DFT results

| Crystal | Space group | Case | Theory | Remark | Result |
|---|---|---|---|---|---|
| organosilicate glass (SiCOH) with two methyl groups to three Si (modelled as Si27C18O45H54) | - | one Xe atom, at one cell's lowest site, centred 2.93 Å from the nearest atom of the undisturbed glass, closest contact Xe to H 3.07 Å, at rest | r²SCAN+rVV10 | the glass is a bond-switching model | xenon partial charge from Bader analysis 0.03 e; displacement of the most displaced atom of the amorphous host 1.83 Å; distortion energy of the glass matrix 0.04 eV |
| amorphous indium gallium zinc oxide with an atomic ratio of In:Ga:Zn = 3:1:2 | - | H atom (neighbours Ga at 1.77 Å (which has 4 O), In at 1.83 Å (4 O); nearest O at 2.29 and 2.48 Å) at interstitial H (charge -1; as H on metal; nearest metals Ga at 1.8 Å, In at 1.8 Å, Zn at 2.9 Å, In at 3.0 Å and In at 3.3 Å) | LAK on r²SCAN geometries | such values missed their lab check, which had only other elements; a learned potential made the glass; usually not the lowest form at this charge | ²H C_Q 0.056 MHz; asymmetry parameter of the nuclear quadrupole interaction 0.49 |
| diamond cubic Si | Fd-3m | Sn on Si's site next to interstitial Fe, charge +1, spin 3/2, about C2v symmetry, nucleus: Fe with 9 Si at 2.42 to 2.79 Å and 1 Sn at 2.76 Å, part of the defect and with the most spin | HSE06 | transition-metal guests' couplings missed their lab check; the orbital term is left out, and may be large | isotropic ⁵⁷Fe hyperfine coupling constant A_iso -14.3 MHz; ⁵⁷Fe dipolar hyperfine parameter A_dip (A∥ = A_iso + 2A_dip) -2.29 MHz |
| gas-phase reaction W(OiPr)5 → WH(OiPr)4 + Me2CO | - | - | PBE0-D3(BJ) | not checked against measurements; the saddle lies below the separated products | enthalpy of activation at 298 K (one step) 163.4 kJ/mol; one-step entropy change on activation at 298 K and 1 bar -10 J/(mol K) |
| gaseous sulfuryl chloride (SO2Cl2) | - | Cl atom (bonded to S; one of 2 alike), isolated, in vacuum | HSE06 ΔSCF on r²SCAN+rVV10 geometries | - | chlorine 2p3/2 ionisation energy referred to the vacuum level and calibrated against one measured line 207.38 eV; Cl 2p3/2 binding energy shift relative to Cl bonded to H in gas-phase HCl -0.01 eV |
| reaction HF* → F* + H* on Si/Ti-terminated C54-TiSi2(131) (axes a < b < c) | - | - | harmonic transition-state theory on optB88-vdW//rev-vdW-DF2 | the same calculation in rev-vdW-DF2 missed its lab check on barriers | log10 of the forward rate coefficient in s⁻¹ at 200 °C 13.0; log10 of the forward rate coefficient in s⁻¹ at 300 °C 13.0; log10 of the forward rate coefficient in s⁻¹ at 400 °C 13.0; log10(k_rev/s⁻¹) at 300 °C, per site at unit coverages -0.3; log10 γ at 300 °C, γ = reaction probability per gas-surface collision 0.0 |
| a-InGaZnO4 (cooling rate 3 K/ps) | - | Ga atom (bonded to 4 O at 1.81 to 1.88 Å), pristine, quenched model 2 | HSE06 on r²SCAN geometries | such values missed their lab check; a learned potential made the glass | gallium-71 quadrupolar coupling C_Q 19.3 MHz |
| fluorinated (0001)-oriented alpha-phase Al2O3, fluorine areal density 15.3×10¹⁴ cm⁻² | - | reaction Al(hfac)3* → Al vacancy + Al(hfac)3(g) at a top Al atom (originally bonded to 3 O and 3 F), 1.37 nm² slab cell | HSE06-D3(BJ)//r²SCAN+rVV10 | not checked against measurements | energy to desorb the etch product 0.98 eV |
| MeSO3H adsorbed on β-Si3N4(0001) with 6.0 NH2 and 6.0 NH per nm² | - | not dissociated, surface concentration 0.67E14 cm-2 | rev-vdW-DF2//r²SCAN+rVV10 | not checked against measurements; at best metastable, as a reacted form is lower in r2SCAN+rVV10 | adsorption energy E_ads (negative = exothermic) -0.45 eV |
| Sc,W-codoped polar orthorhombic Hf0.5Zr0.5O2 (Pca2₁) with 6.25% Sc and 3.12% W on the cation sites | - | zero stress, one Zr15Hf14Sc2WO64 special quasirandom structure (SQS) | LDA | not checked against measurements | calculated band-gap energy (counting any defect levels) 2.54 eV |
| gas-phase ligand-exchange reaction HfF4 + TiCl4 → HfClF3 + TiCl3F | - | - | ωB97M-V//ωB97X-D3(BJ) | not checked against measurements | ΔH of reaction at 298 K -5.6 kJ/mol; reaction Gibbs energy ΔrG at 100 °C and 1 bar -14.4 kJ/mol; reaction Gibbs energy ΔrG at 200 °C and 1 bar -16.8 kJ/mol; reaction Gibbs energy ΔrG at 300 °C and 1 bar -19.1 kJ/mol; reaction Gibbs energy ΔrG at 400 °C and 1 bar -21.5 kJ/mol |
| LuAl | Pbcm, #57 | crystal structure from r2SCAN, cell edges c, a, b in order of increasing length | r²SCAN + Boltzmann transport with a constant mean free path | this method missed its lab check; the mean Hall coefficient's sign depends on the scattering that is assumed; the bands' parts of the mean Hall coefficient nearly cancel, so unequal scattering could change even its sign | ordinary low-field Hall coefficient RH for B ∥ a at 295 K (negative for electrons) -0.894 ×10⁻¹⁰ m³/C; low-field Hall coefficient R0 for H ∥ b at T = 295 K -2.64 ×10⁻¹⁰ m³/C; low-field ordinary Hall coefficient RH at 295 K for B ∥ c 0.541 ×10⁻¹⁰ m³/C; directionally averaged low-field Hall coefficient R0 at T = 295 K -0.998 ×10⁻¹⁰ m³/C |